DFT results

Task: estimate the r²SCAN+rVV10 result for an S vacancy with added H near the interface of amorphous SiO2 on monolayer MoS2 (1.5 Å from interface 1, on the MoS2 monolayer side) (remark: one site in one model; the same calculation in HSE06 missed its lab check).
Answer: (+1/0) charge transition level above the VBM of monolayer MoS2 0.47 eV and (0/-1) charge transition level above the VBM of monolayer MoS2 1.24 eV